DFT results

Compound; Space group; Method; Tuned short-range exact-exchange admixture [%]; Spread of the WF selected for tuning [Å²]
orthorhombic YP3O9; C222_1, No. 20; an optimally tuned hybrid (PBE-based); 37.5; 0.97
orthorhombic ordered Rb0.5K0.5O; Imm2, No. 44; an optimally tuned hybrid (PBE-based); 37.0; 1.78
monoclinic BaPbO2; Cc, No. 9; an optimally tuned hybrid (PBE-based); 20.6; 3.08
tetragonal Li2SrGeO4; I-42m, No. 121; an optimally tuned hybrid (PBE-based); 30.0; 1.09
tetragonal Cs2SrI2Cl2; I4/mmm, No. 139; an optimally tuned hybrid (PBE-based); 54.1; 2.66
rhombohedral Ba3BiO3Br3; R3m, No. 160; an optimally tuned hybrid (PBE-based); 47.9; 1.89
monoclinic LaSeBr; P2_1/c, No. 14; an optimally tuned hybrid (PBE-based); 33.6; 2.78
orthorhombic CsLaHgS3; Cmcm, No. 63; an optimally tuned hybrid (PBE-based); 29.8; 2.49
α-BiB3O6; -; an optimally tuned hybrid (PBE-based); 36.6; 0.86
tetragonal CuBS2; I-42d, No. 122; an optimally tuned hybrid (PBE-based); 24.4; 3.66
defect chalcopyrite HgGa2S4; I-4, No. 82; an optimally tuned hybrid (PBE-based); 26.1; 2.32
orthorhombic Mg2HfO4; Imma, No. 74; an optimally tuned hybrid (PBE-based); 31.7; 0.97